DFT results

RbCdInIBr5 (P1)
functional: r2SCAN
Hill-averaged shear modulus G_H: 4.23 GPa
Young's modulus E in the Hill approximation: 11.45 GPa
ν (Hill average): 0.352
longitudinal wave velocity of the polycrystalline aggregate: 2.142 km/s
S-wave velocity of the polycrystalline material: 1.022 km/s
elastic Debye temperature θ_D: 101.6 K

trigonal calcium magnesium phosphide (CaMg5P4) (P-3m1), neutral magnesium vacancy (V_Mg) (site 1 of 3), 40-atom cell, chemical potentials of the pure elements
functional: HSE06
remark: doubtful: it includes the strain energy of another functional's geometry
formation energy E_f: 4.21 eV